formula & symmetry & case & functional & remark & result \\
\hline
AgNi$_2$Co & R$\bar{3}$m & - & EAM (force field) & - & C$_{44}$ 31.98 GPa; isotropic Poisson ratio (VRH) 0.356; polycrystalline P-wave velocity 4.470 km s⁻¹; transverse sound velocity v$_t$ of the polycrystalline aggregate 2.115 km s⁻¹; elastic Debye temperature θ$_D$ 302.1 K \\
PbSrP & P4/nmm & - & HSE06 & - & mean atomic volume 30.1 Å^3/atom \\
K4TeSe & P4/mmm & - & vdW-DF3-opt2 & without LO-TO splitting & top zone-centre optical mode 148 1/cm \\
CuKCl$_2$ & I$\bar{4}$2d & -1.5% biaxial strain parallel to (001) & HSE06 & - & theoretical E$_g$ (direct) 3.113 eV \\